When a scandium-for-strontium substitution in trigonal SrCd$_{2}$As$_{2}$ (space group P$\bar{3}$m1) (1 in every 6, with +1.2% equibiaxial strain parallel to (0001) in the ordered crystal's frame) is calculated with DFT (PBE) (remark: doubtful: it includes the strain energy of another functional's geometry), the substitution energy is 1.58 eV.

When Cd substituting for In (site 4 of 4) in In2GaN3 (space group P3m1) (1 in 12) is calculated with PET-OMat-S (machine-learned potential), the substitution energy is 1.81 eV.

We ran DFT (PBE) on P substituting for As in Pt5CdAs (space group P4/mmm) (1 in 4) and found that its substitution energy is -0.70 eV.

When a lanthanum-for-barium substitution (site 3 of 3) in 6H-Ba$_{4}$Ta$_{2}$O$_{9}$ (space group P6$_{3}$/m) (1 out of 8) is calculated with DFT (PBE) (remark: doubtful: it includes the strain energy of another functional's geometry), the substitution energy is -0.15 eV.

We ran SevenNet-0 (machine-learned potential) on a boron-for-carbon substitution (next to 3 Nb and 3 Ta) in monoclinic HfTa$_{2}$Nb$_{2}$C$_{5}$ (space group Cm) (1 out of 15) and found that its substitution energy is -0.15 eV.

When a zinc-for-manganese substitution in B2 PdMn (space group Pm$\bar{3}$m) (1 out of 16) is calculated with DFT (PBE), the substitution energy is -0.70 eV.

When Ta substituting for W in HfWO4 (space group Cmmm) (1 in 4) is calculated with PET-OMAD-S (machine-learned potential), the substitution energy is -3.19 eV.

When an aluminum-for-germanium substitution in trigonal Ge$_{2}$As$_{2}$Te$_{5}$ (space group P$\bar{3}$m1) (1 out of 8) is calculated with RPBE (remark: doubtful: it includes the strain energy of another functional's geometry), the substitution energy is -0.24 eV.